First-principles data

According to HSE06, the (010) surface of Ga3NPAs in Imm2 (3.7 Å film) has an electron affinity of 3.7 eV.
According to r2SCAN+rVV10, Cr on the Cd site in CdSiP2 chalcopyrite (1 in 10) has a substitution energy of 0.4 eV.
According to r²SCAN, a neutral Sr antisite on the Rh site (site 3 of 3) in Sr2Rh4NiSb3 in P-4m2, #115 (30-atom cell, from the pure elements) has a formation energy of 1.9 eV.
At the SevenNet-l3i5 (machine-learned potential) level, the (110) surface of ScMnRh2 in Fm-3m (6.5 Å film) shows a surface energy of 1.5 J/m².